First-principles data

| Formula | Symmetry | System | Theory | Remark | Energy of formation [eV] |
|---|---|---|---|---|---|
| Pb7SnS6Se2 | P-1 | neutral Pb vacancy (next to 3 S and 3 Se), 32-atom cell, from the pure elements | BLYP | doubtful: it includes the strain energy of another functional's geometry | 1.61 |